Computed values

According to DFT (PBEsol), a neutral nitrogen-on-carbon antisite in Zr<sub>2</sub>Hf<sub>2</sub>CN<sub>3</sub> in No. 187 (32-atom supercell) has a density of states within about 0.4 eV of the Fermi energy of 0.278 states/eV per atom.